DFT results

formula	system	theory	remark	Ta 4f7/2 core-level binding energy (CLBE, Fermi-level reference, aligned to one measured peak) [eV]	tantalum 4f7/2 core-electron binding energy shift (ΔCEBE) from the same level in the substrate [eV]	initial-state contribution to the Ta 4f7/2 core-level shift relative to the substrate peak [eV]	ΔBE_final(Ta 4f7/2) vs. substrate peak [eV]
clean (110) surface of tantalum	surface Ta atom (bonded to 10 Ta, and to Si of the adsorbate; level with the adsorbate-free surface's top heavy atom) beside reacted SiMe3Cl (split into C3H9Si (on Ta) and Cl (on Ta)), at a coverage of 0.81/nm²	r2SCAN ΔSCF on r2SCAN+rVV10 geometries	its lab check passed, but had no case like this; other products may be lower	21.87	0.30	0.37	-0.07